Q: What does r2SCAN, Reuss's bound at 300 K give for B1 AgCl?
A: The bulk elastic modulus is 45 GPa.
Experiment gives AgCl (Fm-3m) a bulk modulus of 43.9 GPa.